At the rev-vdW-DF2//r2SCAN+rVV10 level, the etch step (*O)3Si(CH3) + HCl(g) → (*O)2SiCl(CH3) + *OH (HCl breaking the Si-O back bond) on a-SiO$_{2}$ (4.1 Si-CH$_{3}$/nm²) (reacting Si initially has nearest neighbors O at 1.62, 1.64 and 1.67 Å and C at 1.85 Å and loses its bond to the one at 1.62 Å, 1.45 nm² cell) (remark: not checked against measurements; one patch of a glass that a learned potential made; one site of one small amorphous model) shows an initial-state adsorption energy E$_{ad}$ (negative for binding) of -0.31 eV and a reaction energy ΔE at the best site identified (product minus isolated reactants) of -1.55 eV.
According to r²SCAN, the 14 O atoms (those within 4 Å of the defect) at an O vacancy (charge +2; the missing O was bonded to 3 In and 1 Zn; nearest metals In at 1.8 Å, Zn at 2.2 Å, In at 2.4 Å, In at 2.6 Å and Zn at 3.3 Å) in amorphous InGaZnO$_{4}$ generated with a cooling rate of 270 K/ps (remark: not checked against measurements; a learned potential made the glass; includes a lasting rearrangement of the glass; without the cell's charged background, about 0.2 eV higher per unit of positive charge) has an initial-state ⟨E$_{B}$(defect) − E$_{B}$(no defect)⟩ for the O 1s level of the same atoms of 0.21 eV.
According to GGA-PBEsol, phosphorus atoms randomly occupying silicon lattice sites in nickel disilicide [Fm$\bar{3}$m] (Si-site fraction 18%, overall site fraction 12.1/100) has a D$_{calc}$ of 4.87 g/cm³ and a volume change relative to the perfect crystal with the same number of lattice sites (uncertainty at least 0.5 percentage points) of 1.0 %.
According to ωB97M-V/SMD//B3LYP-D4, the third transition state in the aqueous cleavage of the In-O bond of [In(OH)3-OSi(OH)3]⁻ (a cluster model of a silicate of In) by HCl (3 further explicit waters, etchant at 1 mol/L, its parts already together, a path on which the metal first binds the new group; at this point: In-O breaks) has an In–O(leaving group) Wiberg bond index of 0.06, a central In atomic charge (IAO) of 1.45 e and a charge of the departing O atom in the intrinsic atomic orbital basis of -0.93 e.
At the r2SCAN+rVV10//rev-vdW-DF2 level, the conversion of adsorbed CCHO and adsorbed oxygen into adsorbed CCO and adsorbed OH on Ir(211) (remark: not checked against measurements) shows an energy of reaction with all species adsorbed separately of 0.07 eV.
At the r2SCAN-D4//PBE0-D3(BJ) level, the gas-phase reaction [Sr(OH)2]2 → 2 Sr(OH)2 (remark: not checked against measurements) shows a dissociation enthalpy at 298 K of 246.1 kJ/mol.
According to r2SCAN on r2SCAN+rVV10 geometries, a C atom (bonded to 3 H and C) of intact adsorbed EtCOOH on O(2×2)/Ru(0001) surface with hcp-site O at 1/4 ML coverage (adsorption density 0.99 nm⁻²) (remark: the hole is probably overscreened in this small cell) has a Bader charge of C with the core hole (hole charge included) of -1.11 e and a screening electrons gained by the adsorbate with the core hole (Bader count, which overstates charge transfer) of 0.28.
According to r2SCAN-D4//ωB97X-D3(BJ), the gas-phase dissociation GeH3(NCO) → GeH2(NCO) + H (remark: not checked against measurements) has a bond dissociation energy D_0 of 3.38 eV.
At the r²SCAN level, the threading screw dislocation (TSD) in aluminum nitride [P6$_{3}$mc] (Burgers vector b = [0001], ξ ∥ [0001], most stable core structure found, periodic dipole array, core–core distance 19 Å) (remark: the same calculation in HSE06 missed its lab check) shows an E$_{HOMO}$ − E$_{VBM}$(bulk), with bulk E$_{g}$ = 4.91 eV of 1.03 eV and a lowest unoccupied level relative to the bulk VBM (bulk band gap 4.91 eV) of 3.78 eV.
At the ωB97M-V//r2SCAN+rVV10 level, RuO$_{4}$ on the fully Si–H terminated Si(111) surface (molecularly adsorbed at 0.87 per nm²) (remark: not checked against measurements; at best metastable, as a reacted form is lower in r2SCAN+rVV10; a bond of the surface opens) shows an adsorbate binding energy E$_{b}$ (more negative = stronger binding) of -3.90 eV.
At the DFT-LDA level, o-ZrO$_{2}$ (Pca2₁, polar) (film orientation (001), biaxial strain -3%, switching mode uniform, path with polar and spacer layers exchanged) (remark: not checked against measurements) shows a switching barrier E$_{b}$ of 39.1 meV per formula unit and a spontaneous polarisation along c, taken as half the switched charge of 64.9 μC cm⁻².
According to GGA-PBEsol, the Σ = 9 (114) symmetric tilt boundary about [1$\bar{1}$0] in bcc molybdenum decorated with interstitial carbon (0.21 nm² of boundary per C atom, tensile test along the boundary normal at T = 0 K, in-plane lattice constants held fixed, 36-site bicrystal, shortest in-plane dimension 4.5 Å, boundary separation 14 Å) (remark: not checked against measurements; usually a few % past an instability) has an ideal tensile strength (ITS, max. normal stress) of 38.9 GPa.